First-principles data

formula & method & Vzz(Ni) [×10²¹ V/m²] & ηQ(Ni) & unsigned quadrupole coupling constant (QCC) of Ni [MHz] & highest NQR transition frequency for Ni [MHz] & Vzz(C) [×10²¹ V/m²] & ηQ(C) \\
\hline
rhombohedral Ni3C & DFT-r2SCAN & 4.05 & 0.57 & 15.8 & 8.34 & 0.12 & 0.00 \\